First-principles data

Formula & Method & Remark & Adsorption energy from the free atom (negative if bound) [eV] \\
\hline
single Au adatom on F-terminated Si(111) (one F per surface Si atom) & rev-vdW-DF2 & the same calculation in r2SCAN+rVV10 missed its lab check on metal adatoms; the adatom is metastable, as it's lower once it enters or rearranges the surface; an idealized termination & -0.950 \\